Calculated properties

hexagonal TaN (No. 189), interstitial P atom (Pᵢ), another low site, P takes a site of N and pushes that atom out, P next to 5 Ta and 3 N, host N displaced off the lattice sites, 0.19 Å from the nearest ideal N site / r2SCAN+rVV10 on rescaled r2SCAN geometries (remark: not checked against measurements; the small cell strains the interstitial, raising its energy) / energy above the r2SCAN most stable configuration, P neighboured by 5 N and 5 Ta with host N shifted from its lattice positions, ZPE not included 0.14 eV
orthorhombic RhSi (No. 62), interstitial C atom (Cᵢ), another low site, C next to 1 Si and 3 Rh, 1.50 Å from the nearest ideal Si site / PBEsol on rescaled r2SCAN geometries (remark: not checked against measurements) / energy above the r2SCAN most stable configuration, C neighboured by 3 Si and 2 Rh with host Si shifted from its lattice positions, ZPE not included 0.10 eV
orthorhombic MoN (No. 62), interstitial C atom (Cᵢ), another low site, C takes a site of N and pushes that atom out, C next to 6 Mo, host N displaced off the lattice sites, 0.07 Å from the nearest ideal N site / PBEsol on rescaled r2SCAN geometries (remark: not checked against measurements) / relative energy above the r2SCAN lowest-energy site, where C has 6 Mo nearest neighbors and host N atoms are relaxed off their lattice sites, no ZPE 0.02 eV